Relaxed structures from a DFT study of these cases:
- the reaction Sc(OH)* + F* + H2O(g) → Sc(OH)2* + HF(g) at a top Sc atom (originally bonded to 5 F) on ScF3(100) at its fivefold site
- the reaction Sc(OH)2* + F* → Sc vacancy + ScF(OH)2(g) at a top Sc atom (originally bonded to 5 F) on ScF3(100) at its fivefold site
- the reaction Sc* + 3 F* → Sc vacancy + ScF3(g) at a top Sc atom (originally bonded to 5 F) on ScF3(100) at its fivefold site
- the reaction Sc* + 3 F* + 2 H2O(g) → Sc vacancy + ScF(OH)2(g) + 2 HF(g) at a top Sc atom (originally bonded to 5 F) on ScF3(100) at its fivefold site
- the etch reaction ScF3(s) + 2 H2O(g) → ScF(OH)2(g) + 2 HF(g) of bulk ScF3 (Pm-3m)
- a top Sc atom (originally bonded to 5 F) carrying 1 OH (the surface has 1 F fewer) on ScF3(100) at its fivefold site
- a top Sc atom (originally bonded to 5 F) carrying 2 OH (the surface has 2 F fewer) on ScF3(100) at its fivefold site

They can include metastable forms and reference structures, such as a clean host or a free molecule. Learned potentials proposed many of the starting structures, and made any amorphous part.

A slab (88 F, 2 H, 2 O and 30 Sc atoms), relaxed in r2SCAN+rVV10 with the first 35 atoms held:
122
Lattice="12.7155 0 0 0 12.7155 0 0 0 32.5" pbc="T T F"
F 8.837 1.39 6.002
F 1.21 3.934 6.002
F 6.298 6.477 6
F 11.379 9.02 6.001
F 3.749 11.561 6.002
Sc 8.912 1.263 7.825
Sc 1.282 3.806 7.824
Sc 6.368 6.349 7.822
Sc 11.455 8.892 7.823
Sc 3.825 11.435 7.824
F 10.866 0.598 7.906
F 0.639 1.844 7.917
F 3.237 3.141 7.907
F 5.725 4.387 7.915
F 8.323 5.684 7.906
F 10.812 6.931 7.918
F 0.694 8.227 7.903
F 3.183 9.474 7.919
F 5.78 10.771 7.904
F 8.268 12.017 7.918
F 4.487 0.663 8.087
F 6.963 1.904 8.101
F 9.573 3.205 8.089
F 12.049 4.447 8.099
F 1.943 5.748 8.091
F 4.419 6.989 8.096
F 7.029 8.292 8.088
F 9.506 9.533 8.1
F 12.117 10.835 8.087
F 1.877 12.076 8.102
Sc 0.005 0.001 8.293
Sc 5.091 2.544 8.293
Sc 10.177 5.087 8.293
Sc 2.548 7.63 8.292
Sc 7.634 10.173 8.293
F 8.956 1.126 9.991
F 1.338 3.697 9.975
F 6.407 6.193 9.971
F 11.538 8.77 9.97
F 3.909 11.324 9.995
F 12.664 0.117 10.208
F 5.022 2.687 10.21
F 10.101 5.271 10.201
F 2.462 7.773 10.209
F 7.529 10.405 10.19
F 7.008 8.256 11.808
F 9.565 3.195 11.884
Sc 1.273 3.805 11.931
Sc 6.361 6.343 11.925
Sc 11.46 8.884 11.923
F 9.546 9.555 11.899
F 4.48 0.629 12.023
Sc 8.927 1.291 11.965
F 6.988 1.889 12.015
F 12.078 4.463 11.987
F 1.923 5.718 12.006
F 4.448 6.99 11.992
F 12.117 10.788 12.013
Sc 3.837 11.434 11.954
F 1.929 12.077 12.013
F 10.809 0.583 12.189
F 0.631 1.905 12.189
F 3.171 3.164 12.196
F 5.725 4.46 12.237
F 8.255 5.717 12.21
F 10.806 6.996 12.201
F 0.631 8.251 12.232
F 3.195 9.537 12.21
Sc 7.642 10.113 12.193
Sc 5.093 2.54 12.276
Sc 10.173 5.078 12.263
Sc 2.551 7.62 12.27
F 5.741 10.788 12.258
F 8.228 12.073 12.274
Sc 0.016 12.699 12.269
F 8.909 1.558 13.971
F 1.164 3.938 13.993
F 6.322 6.677 13.983
F 11.26 9.019 13.981
F 3.802 11.581 14.036
H 7.563 12.292 14.014
F 7.685 9.738 14.136
F 5.126 2.48 14.227
F 10.187 4.931 14.213
F 2.605 7.524 14.223
F 0.11 12.574 14.217
O 7.696 12.209 14.963
F 10.688 0.491 15.942
Sc 8.727 1.024 15.924
Sc 1.215 3.825 15.913
Sc 6.364 6.562 15.912
Sc 11.344 8.847 15.896
Sc 3.78 11.525 15.963
F 0.594 1.937 16.147
F 3.092 3.211 16.084
F 5.702 4.658 16.082
F 8.181 5.789 16.101
F 10.724 6.986 16.136
F 0.517 8.231 16.055
F 3.138 9.632 16.101
Sc 7.65 10.505 16.057
F 4.416 0.661 16.286
F 6.978 1.946 16.313
F 9.464 2.975 16.28
F 12.07 4.418 16.281
F 1.867 5.682 16.271
F 4.488 7.108 16.291
F 9.506 9.602 16.286
F 12.044 10.687 16.254
F 1.92 12.093 16.346
Sc 12.624 12.689 16.341
Sc 5.083 2.668 16.363
Sc 10.063 4.929 16.357
Sc 2.493 7.666 16.354
F 6.992 8.427 16.38
F 5.639 10.834 16.381
O 8.409 12.048 17.24
H 9 11.904 17.986
F 12.408 0.053 18.163
F 4.948 2.815 18.184
F 9.999 5.112 18.178
F 2.403 7.806 18.178

A slab (88 F, 2 H, 2 O and 30 Sc atoms), relaxed in r2SCAN+rVV10 with the first 35 atoms held:
122
Lattice="12.7155 0 0 0 12.7155 0 0 0 32.5" pbc="T T F"
F 8.837 1.39 6.002
F 1.21 3.934 6.002
F 6.298 6.477 6
F 11.379 9.02 6.001
F 3.749 11.561 6.002
Sc 8.912 1.263 7.825
Sc 1.282 3.806 7.824
Sc 6.368 6.349 7.822
Sc 11.455 8.892 7.823
Sc 3.825 11.435 7.824
F 10.866 0.598 7.906
F 0.639 1.844 7.917
F 3.237 3.141 7.907
F 5.725 4.387 7.915
F 8.323 5.684 7.906
F 10.812 6.931 7.918
F 0.694 8.227 7.903
F 3.183 9.474 7.919
F 5.78 10.771 7.904
F 8.268 12.017 7.918
F 4.487 0.663 8.087
F 6.963 1.904 8.101
F 9.573 3.205 8.089
F 12.049 4.447 8.099
F 1.943 5.748 8.091
F 4.419 6.989 8.096
F 7.029 8.292 8.088
F 9.506 9.533 8.1
F 12.117 10.835 8.087
F 1.877 12.076 8.102
Sc 0.005 0.001 8.293
Sc 5.091 2.544 8.293
Sc 10.177 5.087 8.293
Sc 2.548 7.63 8.292
Sc 7.634 10.173 8.293
F 8.963 1.153 9.975
F 1.338 3.699 9.979
F 6.421 6.204 9.977
F 11.532 8.748 9.976
F 3.905 11.328 9.988
F 12.69 0.107 10.208
F 4.991 2.702 10.208
F 10.108 5.293 10.204
F 2.455 7.76 10.211
F 7.52 10.359 10.194
F 6.939 8.288 11.848
F 9.495 3.211 11.864
Sc 1.274 3.795 11.933
Sc 6.363 6.358 11.928
Sc 11.447 8.872 11.925
F 9.516 9.466 11.919
Sc 3.829 11.436 11.942
F 4.397 0.654 12.028
Sc 8.898 1.251 11.972
F 6.944 1.823 11.952
F 12.057 4.399 11.996
F 1.863 5.731 12.029
F 4.426 6.93 11.995
F 12.053 10.793 12.009
F 1.901 12.011 12.022
F 10.838 0.646 12.143
F 0.692 1.878 12.199
F 3.188 3.225 12.213
F 5.788 4.447 12.237
Sc 10.166 5.062 12.248
F 8.276 5.78 12.233
F 0.642 8.291 12.244
F 3.24 9.516 12.195
Sc 7.639 10.151 12.213
F 8.351 12.027 12.184
Sc 5.097 2.541 12.268
F 10.865 6.958 12.264
Sc 2.548 7.617 12.271
F 5.747 10.848 12.258
Sc 0.003 12.691 12.267
O 8.941 1.676 14.008
F 1.156 3.918 14.001
F 6.309 6.656 14.001
F 11.275 9.03 13.991
F 3.77 11.56 14.023
H 9.29 2.571 14.12
F 7.688 9.677 14.144
F 5.135 2.48 14.226
F 10.126 4.731 14.204
F 2.63 7.528 14.23
F 0.061 12.562 14.224
F 7.92 12.091 14.877
Sc 8.744 0.978 15.915
Sc 1.228 3.793 15.915
Sc 6.38 6.528 15.92
Sc 11.378 8.813 15.891
Sc 3.79 11.495 15.938
Sc 7.691 10.434 16.035
F 10.696 0.462 16.052
F 0.608 1.906 16.142
F 3.107 3.192 16.098
F 5.747 4.616 16.092
F 8.208 5.775 16.093
F 10.756 6.931 16.066
F 0.544 8.203 16.053
F 3.197 9.596 16.144
F 5.702 10.861 16.237
F 4.392 0.634 16.294
F 6.952 1.799 16.301
F 9.436 2.946 16.334
F 12.071 4.371 16.284
F 1.865 5.657 16.269
F 4.506 7.058 16.318
F 9.526 9.533 16.294
F 12.05 10.652 16.282
F 1.924 12.038 16.302
Sc 5.093 2.628 16.354
Sc 10.08 4.91 16.365
Sc 2.517 7.631 16.359
F 7.003 8.405 16.414
Sc 12.644 12.655 16.354
O 8.357 11.975 17.232
H 8.811 11.873 18.073
F 12.534 0.026 18.184
F 5.007 2.79 18.178
F 10.037 5.14 18.18
F 2.409 7.763 18.184

A slab (88 F, 2 H, 2 O and 30 Sc atoms), relaxed in r2SCAN+rVV10 with the first 35 atoms held:
122
Lattice="12.7155 0 0 0 12.7155 0 0 0 32.5" pbc="T T F"
F 8.837 1.39 6.002
F 1.21 3.934 6.002
F 6.298 6.477 6
F 11.379 9.02 6.001
F 3.749 11.561 6.002
Sc 8.912 1.263 7.825
Sc 1.282 3.806 7.824
Sc 6.368 6.349 7.822
Sc 11.455 8.892 7.823
Sc 3.825 11.435 7.824
F 10.866 0.598 7.906
F 0.639 1.844 7.917
F 3.237 3.141 7.907
F 5.725 4.387 7.915
F 8.323 5.684 7.906
F 10.812 6.931 7.918
F 0.694 8.227 7.903
F 3.183 9.474 7.919
F 5.78 10.771 7.904
F 8.268 12.017 7.918
F 4.487 0.663 8.087
F 6.963 1.904 8.101
F 9.573 3.205 8.089
F 12.049 4.447 8.099
F 1.943 5.748 8.091
F 4.419 6.989 8.096
F 7.029 8.292 8.088
F 9.506 9.533 8.1
F 12.117 10.835 8.087
F 1.877 12.076 8.102
Sc 0.005 0.001 8.293
Sc 5.091 2.544 8.293
Sc 10.177 5.087 8.293
Sc 2.548 7.63 8.292
Sc 7.634 10.173 8.293
F 8.976 1.111 9.973
F 1.359 3.68 9.973
F 6.438 6.22 9.969
F 11.514 8.755 9.975
F 3.894 11.318 9.973
F 12.633 0.15 10.207
F 4.992 2.692 10.208
F 10.095 5.274 10.204
F 2.467 7.774 10.207
F 7.567 10.342 10.207
Sc 8.908 1.266 11.926
F 6.988 1.897 11.941
F 9.559 3.179 11.889
Sc 1.282 3.8 11.926
F 12.084 4.452 11.948
Sc 6.372 6.35 11.921
F 7.014 8.264 11.949
Sc 11.453 8.882 11.929
Sc 3.824 11.435 11.926
F 4.462 0.635 11.994
F 1.934 5.713 11.986
F 4.456 6.991 11.969
F 9.54 9.532 11.984
F 12.097 10.798 11.963
F 1.909 12.074 11.975
F 10.802 0.62 12.236
F 0.64 1.903 12.208
F 3.178 3.165 12.246
F 5.732 4.452 12.21
F 8.267 5.708 12.232
F 0.636 8.244 12.212
F 3.188 9.536 12.21
F 5.724 10.799 12.208
Sc 5.099 2.533 12.271
Sc 10.182 5.062 12.258
F 10.814 6.985 12.257
Sc 2.556 7.616 12.267
Sc 7.64 10.162 12.264
F 8.273 12.085 12.269
Sc 0.005 12.698 12.266
F 8.814 1.583 13.966
F 1.147 3.979 13.981
F 6.27 6.539 13.98
F 11.39 9.084 13.987
F 3.75 11.597 13.991
F 5.227 2.401 14.224
F 10.247 4.8 14.207
F 2.623 7.492 14.221
F 7.676 9.955 14.211
F 0.092 12.551 14.213
Sc 8.9 1.278 15.877
Sc 1.294 3.799 15.889
Sc 6.393 6.36 15.889
Sc 11.468 8.882 15.897
Sc 3.816 11.439 15.904
F 10.816 0.697 16.039
F 3.192 3.235 15.968
F 8.306 5.854 15.982
F 10.965 6.966 15.993
F 8.457 12.015 15.956
F 0.76 1.894 16.076
F 5.946 4.425 16.105
F 0.652 8.323 16.107
F 3.332 9.52 16.099
F 5.745 10.939 16.086
F 12.129 4.322 16.311
Sc 10.199 5.053 16.327
F 1.859 5.663 16.294
F 4.5 6.838 16.274
F 9.578 9.361 16.306
Sc 7.67 10.153 16.34
F 12.007 10.752 16.305
F 1.931 11.929 16.276
F 4.338 0.59 16.35
Sc 5.122 2.536 16.371
Sc 2.578 7.6 16.367
F 6.911 8.225 16.352
Sc 0.002 12.696 16.357
O 6.96 1.474 16.515
O 9.299 3.142 16.595
H 6.676 0.612 16.848
H 8.895 3.282 17.463
F 10.032 5.326 18.143
F 7.588 10.484 18.141
F 12.668 0.149 18.178
F 4.88 2.798 18.17
F 2.526 7.746 18.188

A molecule (1 F, 2 H, 2 O and 1 Sc atoms), relaxed in r2SCAN+rVV10:
6
pbc="F F F"
Sc 0.449 -0.108 0.096
F 2.221 -0.533 0.459
O -0.891 -1.227 0.762
H -1.664 -1.71 1.04
O 0.082 1.413 -0.923
H -0.199 2.166 -1.434
